{"formula": "zincblende zinc monosulfide", "sg": "F-43m, cubic", "case": "copper-for-zinc substitution, total magnetization (μB): 1 for q = 0, 0 for q = -1", "xc": "r2SCAN + one-dimensional multiphonon theory with HSE06 coupling", "remark": "from an extrapolated curve; other routes probably dominate; such values missed their lab check badly, and real capture can be far faster", "direct multiphonon-emission cross section for valence-band hole capture at 300 K, q = -1 [cm²]": 5e-18}
{"formula": "wurtzite gallium mononitride", "sg": "P63mc, hexagonal", "case": "defect pair of an oxygen-for-nitrogen substitution and a cadmium-for-gallium substitution, charge 0, atom: O with 3 Ga at 1.95 to 1.97 Å and 1 Cd at 2.28 Å, part of the defect", "xc": "HSE06 ΔSCF on r2SCAN geometries", "remark": "such values missed their lab check", "O 1s core-level binding energy shift relative to substitutional O on the N site in charge state +1 [eV]": -0.78}
{"formula": "fourth transition state in the aqueous cleavage of the Si-O bond of SiF3-OHf(OH)3 (a cluster model of a silicate of Hf) by HF with H3O⁺", "case": "3 further explicit waters, etchant at 1 mol/L, its parts already together, associative path; at this point: Si-O breaks and H transfer", "xc": "B3LYP-D4/C-PCM", "d(Si–O) for the bond to the leaving group [Å]": 2.695, "abs(ν_imag) [cm⁻¹]": 56}
{"formula": "a shorted capacitor of polar (Pca21) Hf0.5Zr0.5O2 (001) between Mo(110) electrodes", "case": "8 cation planes thick, ordered alloy, bcc Mo strained to fit the film, abrupt single-domain model, polarization counted from cubic fluorite, polarized from bottom to top, with one added H atom between cation planes 1 and 2 from the bottom, one per 79 Å², neutral cell", "xc": "PBEsol with a finer k-mesh on r2SCAN+rVV10 geometries", "remark": "not checked against measurements", "defect formation energy of the additional H, from H2 at 0 K, without corrections [eV]": 0.68}
{"formula": "rutile tin(IV) oxide", "sg": "P42/mnm, tetragonal", "case": "migration of the Ge_Sn–V_Sn pair, path: the lowest for long-range travel, charge -4", "xc": "GGA-PBEsol", "remark": "depends on the cell's size; not checked against measurements", "migration energy [eV]": 2.60}
{"formula": "Ta_Ti substitutional defect in amorphous Ru50Ti50", "case": "site-averaged", "xc": "RPBE on r2SCAN geometries", "remark": "not checked against measurements; a learned potential made the glass; only 1 site gave a value", "substitutional defect formation energy (bulk Ta and bulk Ti reservoirs) [eV]": 0.38}
{"formula": "HfZrO4", "sg": "Pc", "case": "W on Hf's site, polar orthorhombic phase, Hf and Zr in alternate (001) planes, charge 0, spin 1, about C1 symmetry, nucleus: O with 1 W at 2.04 Å, 1 Hf at 2.13 Å and 1 Zr at 2.16 Å, 2.04 Å from the atom with the most spin", "xc": "PBEsol on HSE06 geometries", "¹⁷O isotropic hyperfine coupling constant [MHz]": 2.88, "A_dip(¹⁷O) (A∥ = A_iso + 2A_dip) [MHz]": 2.13, "quadrupolar coupling constant χ of oxygen-17 [MHz]": 2.52, "∫(ρ↑ − ρ↓) dV over the atom's Voronoi cell [electrons]": 0.080}
{"formula": "β-phase Si3N4 (0001) surface with areal densities of 6.0 NH2/nm² and 6.0 NH/nm²", "case": "band of the symmetric N-H stretch of weakly hydrogen-bonded NH2 bonded to Si (one mode per cell) at the reacting site after the step N-H* + Si(nPr)(OMe)3 → N-Si(nPr)(OMe)2* + MeOH, 1.5 nm² surface cell", "xc": "rev-vdW-DF2", "remark": "such values missed their lab check in r2SCAN+rVV10; the product may have lower forms", "harmonic frequency [cm⁻¹]": 3381}
{"formula": "α-cristobalite SiO2(101) surface with 4.9 single silanol groups per nm²", "case": "band of the bend of OH bonded to Hf and Si (mixed with the Si-O stretch of OH bonded to Si; one mode per cell) at the reacting site after the step O-Hf(OMe)3* → O-HfH(OMe)2* + H2C=O (earlier: Hf(OMe)4 monomer binds at O-H and loses OMe as MeOH), 1.6 nm² surface cell", "xc": "GGA-PBEsol", "remark": "not checked against measurements; another conformer than in r2SCAN+rVV10; the product may have lower forms", "IR intensity per cell from the dynamic dipole normal to the surface [km/mol]": 68}
{"formula": "one HF molecule on free-standing graphene with a divacancy whose 4 rim atoms are replaced by N", "xc": "RPBE-D3(0) on r2SCAN+rVV10 geometries", "remark": "r2SCAN+rVV10 missed its lab check on the few such cases measured; partly strain, at r2SCAN+rVV10's lattice constant", "ΔE (free gas → permeation TS) [eV]": 3.12, "penetration barrier relative to the physisorption minimum [eV]": 3.74}
{"formula": "hydroxylated α-Al2O3(0001) (15.3 bridging OH/nm²)", "case": "C atom (in a molecule with no bond to the surface; bonded to 2 H, O and C; one of 4 alike) of intact adsorbed Si(OEt)4, adsorption density 0.73 nm⁻²", "xc": "PBEsol ΔSCF on r2SCAN+rVV10 geometries", "remark": "its lab check passed, but had no case like this", "C 1s core ionization energy (relative to the vacuum level of the surface with no adsorbate, calibrated using one experimental peak) [eV]": 291.10}
{"formula": "the reaction cyclo[CH(SiI3)CHCHCHCH]* → cyclo[CH(SiI2)CHCHCHCH]* + I* on Si-terminated ZrSi2(021) (axes c < a < b)", "xc": "harmonic transition-state theory on rev-vdW-DF2", "remark": "this method missed its lab check on barriers", "200 °C forward rate constant, log10(k/s⁻¹)": 6.9, "300 °C forward rate constant, log10(k/s⁻¹)": 7.9, "400 °C forward rate constant, log10(k/s⁻¹)": 8.6, "lg(k_rev/s⁻¹) at 300 °C, site-normalised, unit coverages": -2.0, "log10 of the reactive sticking probability at 300 °C": 0.0}
{"formula": "wurtzite AlN", "sg": "P63mc", "case": "Ge on Al's site next to Ge on Al's site, charge -1, spin 1/2, about Cs symmetry, nucleus: Al with 4 N at 1.82 to 1.90 Å, 4.42 Å from the atom with the most spin, mean of 2 alike", "xc": "DD-PBE0 on HSE06 geometries", "remark": "this charge is never the stable one", "quadrupole coupling constant C_Q(²⁷Al) [MHz]": -4.08, "∫(ρ↑ − ρ↓) dV over the atom's Voronoi cell [electrons]": 0.001}
{"formula": "a-In-Ga-Zn-O (In:Ga:Zn = 4:2:3) containing an F_i defect", "case": "site-averaged", "xc": "HSE06 + transition-state theory with r2SCAN prefactors", "remark": "a learned potential made the glass; not checked against measurements; a lower hop is often missed; one hop doesn't show how mobile it is", "log10 k_hop for F relocating by its lowest-barrier hop, k in s⁻¹, q = -1, 100 °C": -4.0, "log10 k_hop for F relocating by its lowest-barrier hop, k in s⁻¹, q = -1, 250 °C": 0.9, "log10 k_hop for F relocating by its lowest-barrier hop, k in s⁻¹, q = -1, 400 °C": 3.6}
{"formula": "wurtzite zinc monoxide", "sg": "P63mc, hexagonal", "case": "defect pair of a zinc vacancy and a sulfur-for-oxygen substitution, charge state -1, total spin 1/2, point group approx. Cs", "xc": "DD-PBE0 on HSE06 geometries", "remark": "this charge is never the stable one", "sum of O atomic spin populations [electrons]": 0.38, "sum of S atomic spin populations [electrons]": 0.55, "sum of Zn atomic spin populations [electrons]": 0.07}
{"formula": "reaction PH2* → PH* + H* on β-Mo2N(001)", "xc": "non-spin-polarized r2SCAN+rVV10//rev-vdW-DF2", "remark": "the same calculation in rev-vdW-DF2 missed its lab check; these minima needn't be the lowest", "E_TS − E_min, with min the local minimum just before the transition state [eV]": 0.025, "barrier of the reverse reaction from the nearest minimum on the product side of the transition state [eV]": 1.179}
{"formula": "amorphous InZnO_x (In/Zn = 2/1)", "case": "In atom (bonded to 4 O; to 5 O without the defect; 3.18 Å from the defect) at interstitial H (charge -1; as a hydroxyl; nearest metals Zn at 2.4 Å, In at 2.5 Å, Zn at 2.6 Å, In at 2.8 Å and In at 3.1 Å)", "xc": "HSE06 on r2SCAN geometries", "remark": "such values missed their lab check, which had only other elements; a learned potential made the glass; metals trap two of the electrons, and in HSE06 such forms are almost never as stable as charge +1; includes a lasting rearrangement of the glass", "nuclear quadrupole interaction constant C_Q(¹¹⁵In) [MHz]": -202}
{"formula": "uncovered (110) face of molybdenum", "case": "Mo atom (bonded to 6 C, and to 4 Mo of the surface) of intact adsorbed Mo(C6H6)2, adsorption density 0.89 nm⁻²", "xc": "r2SCAN on r2SCAN+rVV10 geometries", "remark": "partly dissociated, with a bond stretched by over 18%", "ground-state q_Bader(Mo) [e]": 0.79, "final-state Bader charge of Mo, including the core-hole charge [e]": 0.35, "adsorbate Bader electron gain in the core-hole state (overstates charge transfer)": 1.16}
{"formula": "Al4Sb3As", "sg": "P-43m, cubic", "case": "vanadium-for-aluminum substitution, ordered alloy", "xc": "DD-RSH-CAM", "remark": "this method missed its lab check on levels", "spectral width of the emission at T = 300 K (e⁻ capture, initial q = 0) [eV]": 0.24}
{"formula": "monoclinic hafnium(IV) oxide", "sg": "P21/c, monoclinic", "case": "defect pair of a tantalum-for-hafnium substitution and a lutetium-for-hafnium substitution, charge +1, spin 1/2, about C1 symmetry, nucleus: O with 1 Ta at 1.91 Å, 1 Hf at 2.19 Å and 1 Lu at 2.20 Å, 2.85 Å from the atom with the most spin", "xc": "DD-PBE0 on HSE06 geometries", "¹⁷O isotropic hyperfine coupling constant [MHz]": -5.38, "A_dip(¹⁷O) (A∥ = A_iso + 2A_dip) [MHz]": -4.83, "quadrupolar coupling constant χ of oxygen-17 [MHz]": 0.98, "∫(ρ↑ − ρ↓) dV over the atom's Voronoi cell [electrons]": 0.026}
{"formula": "cobalt disilicide", "sg": "Fm-3m, cubic", "case": "fluorite-type, (001)[110] shear at a fixed equitriaxial tension of 2 GPa, other stresses relaxed, stresses and strains counted from the hydrostatic state", "xc": "r²SCAN", "remark": "the structure may change to another form before the highest stress; past the first instability in r2SCAN", "lowest phonon frequency at 14.9% shear strain (small-supercell wavevectors, translational modes excluded, negative if imaginary) [THz]": -1.47, "lowest phonon frequency at 21% shear strain (small-supercell wavevectors, translational modes excluded, negative if imaginary) [THz]": -2.55, "lowest phonon frequency at 35% shear strain (small-supercell wavevectors, translational modes excluded, negative if imaginary) [THz]": -4.43}
{"formula": "F-43m SiGe host with selenium incorporated at 3.12% of the germanium lattice positions (7.3×10²⁰ cm⁻³)", "case": "ordered-alloy model without spin-orbit coupling, periodic arrangement of neutral dopant atoms, undoped bulk r2SCAN cell dimensions", "xc": "HSE06 on r2SCAN geometries", "remark": "not checked against measurements; its carriers are neither clearly free nor bound", "theoretical E_g between filled and empty bands (doped supercell, sampled k-points) [eV]": 0.034}
{"formula": "a-InGaZnO (In:Ga:Zn = 1:1:2)", "case": "O atom (neighbours Zn at 1.92 Å (which has 3 O), Ga at 1.93 Å (4 O), Zn at 2.11 Å (5 O), In at 2.17 Å (6 O); 2.55 Å from the defect) at an O vacancy holding one H (charge -1; as H on metal; the missing O was bonded to 1 In, 1 Ga and 2 Zn; nearest metals In at 1.7 Å, Zn at 2.1 Å, Zn at 2.2 Å, Ga at 2.6 Å and Ga at 3.5 Å)", "xc": "r²SCAN", "remark": "such values missed their lab check; a learned potential made the glass; metals trap two of the electrons, and in HSE06 such forms are almost never as stable as charge +1; the sign means little, as η is near 1", "oxygen-17 quadrupolar coupling C_Q [MHz]": -1.88, "quadrupolar asymmetry": 0.85}
{"formula": "Si0.5Ge0.5(100)-(2×1):H (one H per dimer atom)", "case": "etch step (*GeH)(*Si)2SiH + Cl2(g) → (*Si)2SiHCl + *GeHCl (Cl2 breaking the Si-Ge dimer bond), initial coordination shell of Si: H at 1.49 Å, two Si at 2.35 and 2.36 Å, Ge at 2.46 Å, rupture of the 2.46 Å bond, supercell area 1.22 nm²", "xc": "r2SCAN+rVV10", "remark": "not checked against measurements; one random arrangement of the alloy", "initial-state adsorption energy E_ad (negative for binding) [eV]": -0.26, "reaction energy from separated reactants to product at the most favorable site found [eV]": -3.44}
{"formula": "Sn on Ga's site with added H near the interface of amorphous Al2O3 on β-Ga2O3(-201)", "case": "2.3 Å into the β-Ga2O3 from interface 1", "xc": "HISS", "remark": "one site in one model; shallow levels aren't counted; its depth differs with its charge", "stable charge across the gap of β-Ga2O3 [e]": 2}
{"formula": "ScAl7N8", "sg": "Cm", "case": "Ir on Al's site, an ordered alloy, on the 2a site with 4 N neighbours at a mean 1.91 Å", "xc": "DD-RSH-CAM", "spectral width of the emission at T = 300 K (e⁻ capture, initial q = +1) [eV]": 0.62}
{"formula": "hydroxyl-covered β-Ga2O3(010) slab with 5.8 terminal and 5.8 bridging OH per nm² of surface", "case": "Cl atom (bonded to Ga of the surface; accepting 3 H bonds from O) of reacted HCl (split into Cl (on Ga) and H (on O)), adsorption density 0.73 nm⁻²", "xc": "PBEsol ΔSCF on r2SCAN+rVV10 geometries", "remark": "its lab check passed, but had no case like this; other products may be lower", "Cl 2p3/2 core ionization energy (relative to the vacuum level of the surface with no adsorbate, calibrated using one experimental peak) [eV]": 203.38}
{"formula": "supported Sb_4 cluster on W(110) with a half-monolayer (2×1) adlayer of O in 3-fold hollows", "case": "lowest total energy among the structures sampled, no cluster-surface reaction", "xc": "GGA-PBEsol", "remark": "the same calculation in r2SCAN+rVV10 missed its lab check; a larger cell may hold a lower, longer shape; the flat form isn't level", "E_b/n relative to isolated adatoms (positive = attractive) [eV]": -0.36, "detachment energy of one atom to an isolated adatom [eV]": -1.35, "binding energy per atom relative to free atoms (positive = bound) [eV]": 3.34, "dissociation energy into adsorbed 2-atom and 2-atom clusters [eV]": -1.27}
{"formula": "Si–Si bond breaking by F⁻ attack on Si(SiH3)(OH)2-SiH3 in water (cluster model for Si)", "case": "with 6 extra explicit water molecules and 1 M etchant, via an associative route", "xc": "ωB97M-V/C-PCM//B3LYP-D4", "remark": "this method missed its lab check", "complexation free energy at 25 °C (reactant complex minus separated reactants) [kJ/mol]": 5.0, "Gibbs free energy change at 25 °C from the separated reactants to transition state 1 (Si-F bond-forming step) [kJ/mol]": 31.5, "Gibbs free energy at 25 °C of adduct intermediate Int1 referenced to the infinitely separated reactants [kJ/mol]": 11.6, "Gibbs free energy of TS2 (Si–Si bond cleavage) relative to the separated reactants at 25 °C [kJ/mol]": 28.3, "ΔG(separated reactants → Int2) at 25 °C, with the bond cleaved and a new substituent on the central atom [kJ/mol]": 10.8, "ΔG(TS3, H transfer) vs. separated reactants at 25 °C [kJ/mol]": 13.3}
{"formula": "bulk YF3 crystal", "sg": "Pnma", "case": "etch reaction YF3(s) + CO(g) → YF3(CO)(g)", "xc": "HSE06-D3(BJ)//r2SCAN+rVV10", "remark": "only r2SCAN+rVV10 has a lab check's verdict", "overall ΔE per removed atom [eV]": 3.98}
{"formula": "Al vacancy near the pseudomorphic Al0.25Ga0.75N/GaN(0001) interface", "case": "1.6 Å into Al0.25Ga0.75N from interface 1, Ga-face (0001) GaN against Al0.25Ga0.75N, site bonded to 4 N", "xc": "HSE06", "remark": "one site in one model; the defect moves or rebonds away from this site", "net magnetic moment (spin only) in charge state +4 [μ_B]": 1, "closest N–N distance across the vacancy at charge +4 [Å]": 1.26, "highest Hirshfeld atomic spin density, on N, q = +4 [μ_B]": 0.76}
{"formula": "(1,3-cyclohexadiene)(methylcyclopentadienyl)iridium adsorbed on bare Ir(111)", "case": "molecular adsorption, coverage 0.98 nm⁻²", "xc": "r2SCAN+rVV10", "remark": "partly dissociated, with a bond stretched by over 18%", "largest Δr(Ir–C) upon adsorption [Å]": 1.966, "largest C-C bond length change, adsorbed minus free molecule [Å]": 0.078, "largest Δr(C–H) upon adsorption [Å]": 0.016}